{"compound": "InGaZnO4 with an amorphous structure", "system": "O atom (neighbours Zn at 1.88 Å (which has 4 O), Zn at 1.89 Å (3 O), In at 2.18 Å (6 O); 2.64 Å from the defect) at interstitial H (charge -1; as H on metal; nearest metals Ga at 1.6 Å, Zn at 1.8 Å, Zn at 2.9 Å, Zn at 3.2 Å and Zn at 3.3 Å)", "method": "r²SCAN ΔSCF", "remark": "not checked against measurements; a learned potential made the glass; the structure isn't a minimum in HSE06; usually not the lowest form at this charge; without the cell's charged background, about 0.2 eV higher per unit of positive charge", "O 1s XPS binding energy shift vs. the mean over O atoms in the defect-free film [eV]": -0.81}